First-principles data

crystal, system, functional, remark, result
"free-standing HfO₂ slab (parent phase: tetragonal P42/nmc, orientation: (001), cation layers: 6)", "indices for (a, b, c) = (3.6, 3.6, 5.2) Å, 2 NH₃(ads) per 25 Å² on each side", HSE06 on r²SCAN+rVV10 geometries, not checked against measurements; it may have no barrier to the lower form; sensitive to the arrangement of H; only metastable, "magnitude of the vacuum-level step across the film 0.01 eV; ΔIP vs. bare film (bulk VBM reference, mean of both surfaces) -3.76 eV"
a free-standing (-111) film of 5 cation layers cut from monoclinic (P21/c) ZrO2, with 2 H2O taken up on each face per 44 Å² cell, PBEsol on r²SCAN+rVV10 geometries, not checked against measurements; sensitive to the arrangement of H, magnitude of the vacuum-level step across the film 0.00 eV